{"formula": "Ga2AlAs3", "sg": "Imm2, orthorhombic", "case": "(010) slab, 18.3 Å film", "xc": "HSE06@PBE", "calculated band-gap energy [eV]": 1.6}
{"formula": "Si3C2Ge", "sg": "I-4m2", "case": "(100) surface, 9.8 Å film", "xc": "GGA-PBEsol", "average nearest-neighbor distance ⟨d_NN⟩ [Å]": 1.955, "film thickness t from the outermost nuclear positions [Å]": 9.537, "shortest interatomic contact [Å]": 1.807}
{"formula": "InTe", "case": "(001) thin film, about 9 Å thick", "xc": "r²SCAN", "density of states within about 0.2 eV of the Fermi energy [states/eV per atom]": 0.407}
{"formula": "Mo2S3Te", "sg": "P3m1, trigonal", "case": "Bi_{Te}, 1 in 4", "xc": "r²SCAN", "remark": "doubtful: it includes the strain energy of another functional's geometry", "energy of substitution [eV]": 1.3}